Q: What does DFT-PBEsol give for Bi1 Mn2 O6 Sb1 (R3) (+1.5% (0001) biaxial strain)?
A: The strain normal to the (0001) plane is -1.174 %.

Task: estimate the DFT-PBEsol result for alpha-silicon nitride (P31c) (-2.4% (0001) biaxial strain).
Answer: strain normal to the (0001) plane 1.508 %

Q: What does DFT-PBEsol give for NiAl (nickel monoaluminide) (R$\bar{3}$m) (+4.5% (0001) biaxial strain)?
A: The strain normal to the (0001) plane is -2.343 %.

Q: What does DFT-PBEsol give for rhombohedral bismuth ferrite (R3c) (+1.2% (0001) biaxial strain)?
A: The strain normal to the (0001) plane is -0.999 %.

Q: What does DFT-PBEsol give for As2 Ga1 In4 P3 (R3m) (-1.2% (0001) biaxial strain)?
A: The strain normal to the (0001) plane is 0.730 %.

Task: estimate the DFT-PBEsol result for hexagonal Na3Sb (P63/mmc) (-1.5% biaxial strain in the (0001) plane).
Answer: strain normal to the (0001) plane 0.312 %

Task: estimate the DFT-PBE result for Co1 Cu1 (P3m1) (+0.5% (0001) biaxial strain).
Answer: strain normal to the (0001) plane -0.298 %

Task: estimate the rev-vdW-DF2 result for Ti2S3Se (P3m1) (-1.5% biaxial strain in the (0001) plane).
Answer: strain normal to the (0001) plane 0.917 %

Task: estimate the PBE+D3(BJ) result for 2H-WSe2 (P63/mmc) (+1% biaxial strain in the (0001) plane).
Answer: strain normal to the (0001) plane -0.379 %

Q: What does DFT-PBE give for Co1 Ni2 Si6 (P$\bar{3}$m1) (+1.5% (0001) biaxial strain)?
A: The strain normal to the (0001) plane is -0.685 %.

Q: What does DFT-PBEsol give for Co6 Ge6 Ti1 (P6/mmm) (-1.5% (0001) biaxial strain)?
A: The strain normal to the (0001) plane is 0.852 %.

Q: What does PBE+D3(BJ) give for 4H-tin disulfide (-1.6% (0001) biaxial strain)?
A: The strain normal to the (0001) plane is 1.210 %.

Task: estimate the DFT-PBE result for 4H-germanium (P6$_3$/mmc) (-4.5% (0001) biaxial strain).
Answer: strain normal to the (0001) plane 1.738 %

Task: estimate the DFT-PBEsol result for ilmenite CdTiO3 (R-3) (+2% biaxial strain in the (0001) plane).
Answer: strain normal to the (0001) plane -1.982 %

Task: estimate the DFT-PBE result for Al7 As4 Sb3 (R3m) (-1.5% (0001) biaxial strain).
Answer: strain normal to the (0001) plane 0.764 %

Task: estimate the PBE+D3(BJ) result for Mo1 S1 Se3 W1 (P3m1) (+3% (0001) biaxial strain).
Answer: strain normal to the (0001) plane -1.105 %